Calculated properties

With r²SCAN+D3(BJ)-ATM, we obtain for the neutral Ba vacancy (15-fold site) in Ba₂YB₂O₆Cl in P2₁/m (calculated in a cell of 48 atoms) a calculated largest spacing between adjacent energy levels near the Fermi level of 4.748 eV and a calculated electronic gap between occupied and empty levels of 0.000 eV.

Calculations on Hf₂TiN₂ in C2/m with HSE yield a calculated band gap of 0.00 eV.

With rMS-RPBEl, we obtain for the neutral Te vacancy (site 2 of 4) in a sheet of WMo₃Se₄Te₄ (calculated in a cell of 72 atoms) (remark: doubtful) an E_vac − E_CBM of 4.33 eV.

Calculations on Se substituting for Si (site 2 of 2) in 4H-SiC in P6₃mc (site fraction 1/16) with GGA-PBEsol yield a ΔE_sub of 5.95 eV.

With vdW-DF-cx, we obtain for a (010) slab of MnIr₅ (thickness: approx. 11 Å) a D(E) averaged from about 0.2 eV below to about 0.2 eV above EF of 1.019 states/eV per atom, a near-EF spin polarization of 14.39 % and a maximum spin magnetic moment on a single atom of 2.156 Bohr magnetons.

With r²SCAN, we obtain for Bi substituting for Se (next to 6 Ge) in SnGe5Se3Te3 in Cm (1 in 9) a calculated largest spacing between adjacent energy levels near the Fermi level of 0.315 eV and a calculated electronic gap between occupied and empty levels of 0.000 eV.

With r²SCAN, we obtain for Pb substituting for Ga in W₃Ga in Pm-3n (site fraction 1/8) a D(E) averaged from about 0.4 eV below to about 0.4 eV above EF of 0.395 states/eV per atom.

Calculations on Ca₃Ni₂Ga₃(010) in C2/m (8.2 Å slab) with r²SCAN yield a surface energy per unit area of 1.20 J/m2.

Calculations on a neutral C vacancy (site 1 of 2) in Y8C4Bi in C2/m (26-atom cell) with GGA-PBEsol yield a D(E) averaged from about 0.4 eV below to about 0.4 eV above EF of 0.807 states/eV per atom.

With rVV10, we obtain for YPSe4 in P-1 (remark: doubtful) a hole conductivity effective mass (directional harmonic mean) of 1.137 m_e.

Calculations on Te substituting for S (site 2 of 6) in Cd₇S₆Se in R3m (site fraction 1/18) with HSE yield a calculated largest spacing between adjacent energy levels near the Fermi level of 1.743 eV and a calculated electronic gap between occupied and empty levels of 1.743 eV.

Calculations on a neutral Cu-on-Al antisite in PtNi₂CuAl₄ in Pmmm (calculated in a cell of 32 atoms) with HSE yield a D(E) averaged from about 0.4 eV below to about 0.4 eV above EF of 0.271 states/eV per atom.

With TM, we obtain for MnRuCoSi in F-43m a D(E) averaged from about 0.2 eV below to about 0.2 eV above EF of 0.471 states/eV per atom, a mean magnitude of the group velocity on the Fermi surface of 1.679 10⁵ m/s, a near-EF spin polarization of 98.19 % and a maximum spin magnetic moment on a single atom of 2.885 Bohr magnetons.

With r²SCAN+D3(BJ), we obtain for a 2D form of NbWS₂Se₂ in C2/m (1 ML) a cleaving energy of 0.46 J/m2.

Calculations on MnFeNi5Ga in Amm2 with rev-vdW-DF2 yield a total magnetic moment per atom of 0.88 μB per atom.

With r²SCAN, we obtain for VHf₂TaC₄(11-20) in R-3m (4.7 Å slab) a D(E) averaged from about 0.2 eV below to about 0.2 eV above EF of 0.453 states/eV per atom.